Computed values

Q: What does GGA-PBEsol give for Bi incorporated on the Se sublattice in tetragonal CuGa₂AsSe₂ (I4̄m2, #119) (1 in 10) (remark: doubtful: the moment doesn't fit the electron count, so bands are partly filled on this k-mesh)?
A: The total magnetic moment per cell is 0.529 μ_B and the maximum local spin moment is 0.079 μ_B.

Task: estimate the r²SCAN result for a neutral Mg-on-Ga antisite in MgZnGa2Al2O8 (Imm2) (28-atom cell).
Answer: total magnetic moment per cell 0.999 μ_B and maximum local spin moment 0.142 μ_B

Q: What does GGA-PBEsol give for Ga incorporated on the Pb sublattice in trigonal cesium silver lead fluoride CsAgPbF₆ (P312, #149) (25% Ga) (remark: doubtful: two programs disagree under PBEsol)?
A: The total magnetic moment per cell is 1 μ_B.

Task: estimate the r²SCAN result for Mo incorporated on the Ca sublattice in monoclinic calcium gallium oxide CaGa₄O₇ (C2/c, #15) (1 in 4).
Answer: total magnetic moment per cell 4 μ_B

Q: What does LAK give for Fe substituting for Nb in Li3NbO4 (I-43m) (1 in 4)?
A: The total magnetic moment per cell is 3 μ_B and the maximum local spin moment is 2.523 μ_B.

Q: What does SCAN+rVV10 give for Ta incorporated on the Zr sublattice in cubic barium zirconium palladium oxide Ba₂ZrPdO₆ (Fm3̄m, #225) (1 in 4)?
A: The total magnetic moment per cell is 1 μ_B and the maximum local spin moment is 0.266 μ_B.

Q: What does MGGAC give for Mn substituting for V (10-fold site) in SrV3O7 (Pmmn) (1 in 12) (remark: doubtful: the run may have ended in a false, metastable or unconverged electronic or spin state)?
A: The total magnetic moment per cell is 12.04 μ_B and the maximum local spin moment is 1.055 μ_B.

Task: estimate the GGA-PBEsol result for Sc incorporated on the Mg sublattice (site 1 of 2) in trigonal dimagnesium silicate (Mg₂SiO₄) (P3̄m1, #164) (1 in 8).
Answer: total magnetic moment per cell 0.908 μ_B and maximum local spin moment 0.546 μ_B

Task: estimate the r2SCAN+D3(BJ) result for a neutral missing Zn atom (site 1 of 4) in rhombohedral Mg₃Zn₄S₂Se₅ (R3m, #160) (42-atom cell) (remark: doubtful: the moment doesn't fit the electron count, so bands are partly filled on this k-mesh).
Answer: total magnetic moment per cell 1.75 μ_B and maximum local spin moment 0.303 μ_B

Task: estimate the r²SCAN result for Mn substituting for Al in CuAlTe2 (I-42d) (1 in 10) (remark: doubtful: the moment doesn't fit the electron count, so bands are partly filled on this k-mesh).
Answer: total magnetic moment per cell 4.25 μ_B and maximum local spin moment 4.382 μ_B

Q: What does r²SCAN give for Ca incorporated on the W sublattice in triclinic cupric tungstate (P1̄, #2) (1 in 4) (remark: not the ground state)?
A: The total magnetic moment per cell is 2.001 μ_B and the maximum local spin moment is 0.960 μ_B.

Task: estimate the r²SCAN result for vanadium incorporated on the Sn sublattice in orthorhombic aluminum tin oxide Al₂SnO₅ (Cmcm, #63) (1 in 6).
Answer: total magnetic moment per cell 1 μ_B and maximum local spin moment 0.838 μ_B